Task: estimate the HSE06@PBE result for the (10-10) surface plane of rhombohedral lead tin sulfide (PbSnS2) [R-3m, #166] (4.8 Å thick film).
Answer: IP 5.20 eV